First-principles data

rVV10 gives tetragonal Al4IrCeSi2 [P4/mmm] a ΔEf of -0.57 eV atom⁻¹. PBE0 predicts that monoclinic CaSrRb2AsP [Pm] (+1.5% uniaxial strain along [100]) has a calculated direct band gap of 2.594 eV. HSE06 hybrid DFT gives cubic AlPt2Ti [Fm-3m] a cell volume per atom of 15.1 Å³/atom. TPSSh predicts that trigonal La2GeBr2 [P-3m1] (+1.12% shear strain between [1-100] and [11-20]) has a calculated band gap Eg of 0.70 eV. DFT (PBEsol) gives orthorhombic RhIrMoW [Pmmm] a lowest zone-centre optic mode frequency (negative when imaginary) of 120.1 1/cm. HSE06 hybrid DFT predicts that orthorhombic CdGdCsSe3 [Cmcm] has a total magnetic moment per atom of 1.17 μ_B/atom. r2SCAN meta-GGA predicts that orthorhombic ZrAu2K2Te4 [C222] has a ΔEf of -0.79 eV atom⁻¹. GW (G0W0 from r²SCAN) gives trigonal AlInAs2 [P3m1] (-1% biaxial strain in the (11-20) plane) a calculated direct band gap of 1.616 eV. MS2 predicts that ZnP2 [R3m] has a DOS near EF (about ±0.2 eV) of 0.307 states/eV per atom and an average vF of 9.715 10⁵ m/s. vdW-DF-cx predicts that hexagonal PbTe [P63/mmc] (remark: doubtful: the gap is so narrow that the bands may be crossed or inverted) has a calculated band gap Eg of 0.09 eV. When PbTe (Fm-3m) is measured, the band gap is 0.29 eV (bulk). HLE16 gives monoclinic C6H2Cl2O4 [P21/c] a calculated band gap Eg of 1.26 eV. r2SCAN meta-GGA gives rhombohedral GeSi12C [R3m] a calculated band gap Eg of 0.00 eV. HSE06 hybrid DFT predicts that monoclinic ZnHg2MgSe4 [C2] (remark: doubtful: it includes the strain energy of another functional's geometry) has a relative energy vs. I-42m ordering of -2.135 meV/atom. DFT (PBEsol) gives tetragonal Mo7Mn [P4/mmm] a cell volume per atom of 14.8 Å³/atom. PET-OMat-S (machine-learned potential) predicts that monoclinic Zn2Ca3SrN2As2 [Pm] has a bulk modulus B0 of 56 GPa. GFN1-xTB (tight binding) predicts that monoclinic Ga6As3P2Sb [Cm] (+1% uniaxial strain along [001]) has a cell volume per atom of 25.5 Å³/atom.